{"formula": "Co(CO)3(NO) adsorbed on monolayer MoS2 (freestanding)", "case": "molecular adsorption, coverage 0.72 nm⁻²", "xc": "r2SCAN+rVV10", "nearest nonbonded approach of adsorbate N to surface S [Å]": 3.44}